We ran LDA on ordered MnCd<sub>0.5</sub>Zn<sub>0.5</sub>O<sub>2</sub> in P4/mmm, #123 (remark: not the ground state) and found that its density of states within about 0.2 eV of the Fermi level is 0.217 states/eV per atom, its spin polarisation near the Fermi level is 49.08 % and its largest spin moment on one atom is 4.317 μB.